Within PET-OMat-S (machine-learned potential), tetragonal Cs₂ZnCl₄ (caesium tetrachlorozincate) (space group I4/mmm) is found to have a VRH shear modulus G of 6.59 GPa, an E_Hill of 17.10 GPa, an elastic stiffness c11 of 23.85 GPa, an elastic stiffness c12 of 6.40 GPa, an elastic stiffness c13 of 9.93 GPa and an elastic stiffness c33 of 28.06 GPa. Within DFT-r2SCAN, orthorhombic ordered PbGe₀.₂₅Sn₀.₇₅ (space group Amm2) (biaxially strained by -0.8% in the (010) plane) is found to have a V/N of 37 Å^3/atom. Within DFT-HSE06, cubic Zr₃VRu₄ (space group Im-3m) is found to have an excess enthalpy over a mechanical mixture of Pm-3m VRu and Pm-3m ZrRu of -13.13 meV per atom, a Poisson's ratio (Hill) of 0.280, a polycrystalline longitudinal sound velocity of 6.076 km/s, an aggregate shear-wave velocity VS of 3.358 km/s and a Debye temperature derived from elastic moduli of 439.0 K. Within OFR2, orthorhombic ordered LaAl₁.₅Ga₀.₅ (space group Pmm2) is found to have a V/N of 25 Å^3/atom.